First-principles data

1. CH2O2F2·HF in P-1: r2SCAN+rVV10 E_form -1.50 eV atom⁻¹
2. HfAlTe3 in R-3: HSE06+D3 E_form -0.65 eV atom⁻¹
3. La2N4F2 in C2/m: r2SCANh E_form -1.93 eV atom⁻¹
4. MoN2 in P63/mmc: r2SCAN meta-GGA E_form -0.41 eV atom⁻¹
5. K2BeSi4 in F-43m: r2SCAN meta-GGA E_form 0.00 eV atom⁻¹
6. W3TiK2O12 in Pn-3m: r2SCAN+U E_form -2.38 eV atom⁻¹
7. Fe2P-type Mn2P: r2SCAN meta-GGA E_form -0.54 eV atom⁻¹
8. Mn3Co3Ge2Te4 in P-6m2: r2SCAN meta-GGA E_form -0.22 eV atom⁻¹
9. ordered InSe0.5S0.5 in R3m: r2SCAN meta-GGA E_form -0.69 eV atom⁻¹
10. RhReHf2 in Fm-3m: r2SCAN meta-GGA E_form -0.74 eV atom⁻¹
11. pyrite CuTe2: DFT-LDA E_form -0.01 eV atom⁻¹
12. InAgS2 in P212121: r2SCAN meta-GGA E_form -0.53 eV atom⁻¹
13. Sr(IO3)2 in P21: r2SCAN+rVV10 E_form -1.16 eV atom⁻¹; vs expt.: Sr(IO3)2 (P-1): formation enthalpy = -1019 kJ/mol, or -1.173 eV/atom (298 K)
14. Zr4AsN4Br2 in R-3m: r2SCAN+D4 E_form -1.76 eV atom⁻¹
15. HfO2 in C2/m: PBE0 E_form -3.59 eV atom⁻¹; vs expt.: HfO2 (phase not stated): formation enthalpy = -1140 kJ/mol
16. AuSr2Si3 in Fmmm: r2SCAN meta-GGA E_form -0.69 eV atom⁻¹
17. Mg3Zn5O8 in P3m1: HSE06 hybrid DFT E_form -1.98 eV atom⁻¹
18. Nb3TeIBr3Cl3 in Cm: r2SCAN+rVV10 E_form -1.18 eV atom⁻¹
19. BiRbCs2Te3 in Pnma: r2SCAN+rVV10 E_form -0.94 eV atom⁻¹
20. GeTe in R-3m: r2SCAN+rVV10 E_form -0.07 eV atom⁻¹; vs expt.: GeTe (R3m): formation enthalpy = -7.8 kcal/mol (298 K)
21. Ti4MgO3 in R-3m: r2SCAN meta-GGA E_form -2.20 eV atom⁻¹
22. Ca2MgC3O9 in Cc: r2SCAN meta-GGA E_form -2.34 eV atom⁻¹
23. GaInTeO6 in P321: HSE06 hybrid DFT E_form -1.47 eV atom⁻¹
24. NaAlAs4 in Pnma: r2SCAN+rVV10 E_form -0.36 eV atom⁻¹
25. cubic In2O3: HSE06 hybrid DFT E_form -1.63 eV atom⁻¹; vs expt.: formation enthalpy = -926 kJ/mol (C-M2O3 type, 298 K)
26. W2NaO4I4Cl in Cc: r2SCAN+rVV10 E_form -1.45 eV atom⁻¹
27. Al2GeSiTe2 in R3m: r2SCAN+rVV10 E_form -0.31 eV atom⁻¹
28. BSO4F in P3: r2SCAN meta-GGA E_form -1.87 eV atom⁻¹
29. RhScGe in Pnma: r2SCAN meta-GGA E_form -1.05 eV atom⁻¹
30. NiCsO2 in C2/m: r2SCAN+U E_form -1.23 eV atom⁻¹
31. Ta3TiO6 in R-3, no spin: HSE06 hybrid DFT E_form -2.67 eV atom⁻¹
32. GaRbTe2 in C2/c: r2SCAN+rVV10 E_form -0.81 eV atom⁻¹